According to scalar-relativistic r²SCAN, the N–Ba pair (neutral atoms, isolated) (collision: head-on, energy: CM frame, electronic state: lowest found) (remark: not checked against measurements) has a distance of closest approach r0 at E = 1 eV of 1.514 angstrom, a distance of closest approach r0 at E = 3 eV of 1.449 angstrom, a distance of closest approach r0 at E = 10 eV of 1.314 angstrom, a distance of closest approach r0 at E = 30 eV of 1.141 angstrom, a distance of closest approach r0 at E = 100 eV of 0.913 angstrom and a distance of closest approach r0 at E = 300 eV of 0.680 angstrom.
According to ωB97M-V//PBE0-D3(BJ), gaseous [MoF4]2 (remark: a ground state's spin is unsure) has an energy of the broken-symmetry singlet relative to the quintet of 0.9 kJ/mol.
According to HSE06 on r²SCAN geometries, a Zn atom (bonded to 4 O; 3.99 Å from the defect) at interstitial H (charge +1; as a hydroxyl; nearest metals Zn at 2.4 Å, Zn at 2.4 Å, Zn at 2.4 Å, Zn at 2.5 Å and Zn at 2.5 Å) in amorphous In-Zn-O with In:Zn = 1:5 (remark: such values missed their lab check; a learned potential made the glass) has a ⁶⁷Zn NMR quadrupolar coupling parameter C_Q of -17.1 MHz.
According to ωB97M-V//r²SCAN+rVV10, acetic acid adsorbed on amorphous HfO2 with 6.7 F per nm² (coverage 0.84 per nm², reacted: split into C2H3O2 (on Hf) and H (on O), 1 O-H bond opened) (remark: not checked against measurements; one small patch, and a learned potential made the glass; the surface is metastable, as it has a lower form; other products may be lower) has an energy change on reactive adsorption of the gas-phase molecule (negative if exothermic) of -1.78 eV.
At the PBEsol level, wurtzite ZnO alloyed with Mg at 16.7% of the cation sites ((0001) film, biaxial strain ε = +2%, one Zn₄₀Mg₈O₄₈ quasirandom cell, no domain walls) (remark: the same calculation in r2SCAN+rVV10 missed its lab check) shows a d33,f along the film normal of 10.13 pm/V.
According to a collision-limit estimate on ωB97M-V//PBE0-D3(BJ) with Lindemann falloff, the gas-phase reaction CH3CH2CH2CH2CH3 → CH3CH2CH2CH2 + CH3 (remark: not checked against measurements) has an upper bound on the rate constant as log10(k/s⁻¹), 300 °C, 100 Pa N₂ of -14.4.
According to r²SCAN+rVV10, perovskite CaTiO3 with 2 Sc for Ti and 1 O vacancy in 8 formula units (lowest arrangement found, stress-free, space group P1, pseudocubic axes a ≤ b ≤ c) (remark: not checked against measurements; the cell is polar, so this may be a frozen ferroelectric's response; includes local shifts around the defects) has a polarization estimated from nominal ionic charges of 13.3 μC cm⁻².
At the r²SCAN on HSE06 geometries level, Zn on Si's site in β-Si3N4 in P63/m (charge 0, spin 1, about Cs symmetry, nucleus: Zn with 4 N at 1.89 to 1.99 Å, part of the defect, 1.95 Å from the atom with the most spin) shows a N↑ − N↓ in the atom's Voronoi cell of 0.037 electrons.